Calculated properties

[DFT-PBE] orthorhombic TiTaSi4 in F222, neutral point defect Vac_Ta, calculated in a cell of 36 atoms: density of states N(E) averaged over approximately EF ± 0.4 eV = 0.339 states/eV per atom
[HSE06@PBE] trigonal ZrSSe in P3m1, sheet, 4-layer slab (remark: doubtful): CBM depth below vacuum = 4.8 eV